Zr-alloyed SrTiO3 perovskite with 1 Zr on the Ti sublattice per 4 formula units, (001) film at +2% biaxial strain, space group P1 by r2SCAN+rVV10 (remark: not checked against measurements; for one orientation of the dopants) => maximum displacement of oxygen atoms from their ideal sites 0.29 Å
La/P co-substituted rutile TiO2 (1 La and 1 P per 8 f.u., each replacing one Ti), lowest arrangement found, stress-free, space group P1 by r2SCAN+rVV10 (remark: not checked against measurements; the rutile cell is partly reconstructed) => maximum displacement of oxygen atoms from their ideal sites 1.05 Å
rutile TiO2 with 1 Ga for Ti and 1 Sb for Ti in 8 formula units, lowest arrangement found, stress-free, space group Imm2 by r2SCAN+rVV10 (remark: not checked against measurements) => maximum displacement of oxygen atoms from their ideal sites 0.03 Å
rutile TiO2 with 1 Bi for Ti and 1 Ta for Ti in 8 formula units, lowest arrangement found, stress-free, space group Cm by r2SCAN+rVV10 (remark: not checked against measurements) => maximum displacement of oxygen atoms from their ideal sites 0.33 Å
perovskite (SrTiO3)_8 containing 1 Sr-site Na and 1 O-site F, lowest arrangement found, stress-free, space group Cm by r2SCAN+rVV10 (remark: not checked against measurements) => maximum displacement of oxygen atoms from their ideal sites 0.31 Å, maximum displacement of fluorine atoms from their ideal sites 0.36 Å
Zr-alloyed BaTiO3 perovskite with 2 Zr on the Ti sublattice per 8 formula units, one quasi-random cell, stress-free, space group Cm by r2SCAN+rVV10 (remark: not checked against measurements) => maximum displacement of oxygen atoms from their ideal sites 0.10 Å
Ba-alloyed SrTiO3 perovskite with 1 Ba on the Sr sublattice per 4 formula units, (001) film at -3% biaxial strain, space group Cmm2 by r2SCAN+rVV10 (remark: not checked against measurements; for one orientation of the dopants) => maximum displacement of oxygen atoms from their ideal sites 0.17 Å
perovskite (SrTiO3)_4 cell with 1 O missing and Y occupying 2 of the Ti positions, lowest arrangement found, stress-free, space group Pm by r2SCAN+rVV10 (remark: not checked against measurements) => maximum displacement of oxygen atoms from their ideal sites 0.57 Å
Al/Ta co-substituted rutile TiO2 (1 Al and 1 Ta per 8 f.u., each replacing one Ti), lowest arrangement found, (001) film at 0% biaxial strain, space group Cm by r2SCAN+rVV10 (remark: not checked against measurements) => maximum displacement of oxygen atoms from their ideal sites 0.06 Å
(001) SrTiO3/SrZrO3 perovskite SL, 1 and 1 cation planes in turn, stress-free, space group Pc by r2SCAN+rVV10 (remark: not checked against measurements) => maximum displacement of oxygen atoms from their ideal sites 0.54 Å
anatase polymorph of TiO2 with 1 Ga and 1 P incorporated substitutionally at Ti sites for every 16 formula units, lowest arrangement found, stress-free, space group P1 by r2SCAN+rVV10 (remark: not checked against measurements) => maximum displacement of oxygen atoms from their ideal sites 0.61 Å
perovskite SrTiO3 with 1 Al for Ti and 1 interstitial H in 4 formula units, lowest arrangement found, stress-free, space group P1 by r2SCAN+rVV10 (remark: not checked against measurements) => maximum displacement of oxygen atoms from their ideal sites 0.30 Å, ⟨H–X⟩ bond length 0.975 Å, smallest nearest-neighbor distance around H 0.975 Å, CN_eff(H) 1
anatase TiO2 with 1 Dy for Ti and 1 Ta for Ti in 8 formula units, lowest arrangement found, stress-free, space group P1 by r2SCAN+rVV10 (remark: not checked against measurements) => maximum displacement of oxygen atoms from their ideal sites 0.55 Å
Zn-alloyed SrTiO3 perovskite with 1 Zn on the Sr sublattice per 8 formula units, stress-free, space group Amm2 by r2SCAN+rVV10 (remark: not checked against measurements) => maximum displacement of oxygen atoms from their ideal sites 0.38 Å
Sn-alloyed BaTiO3 perovskite with 3 Sn on the Ti sublattice per 8 formula units, one quasi-random cell, stress-free, space group Cm by r2SCAN+rVV10 (remark: not checked against measurements) => maximum displacement of oxygen atoms from their ideal sites 0.08 Å
(001) SrTiO3/SrSnO3 perovskite SL, 1 and 1 cation planes in turn, stress-free, space group P1 by r2SCAN+rVV10 (remark: not checked against measurements; its symmetry isn't settled) => maximum displacement of oxygen atoms from their ideal sites 0.48 Å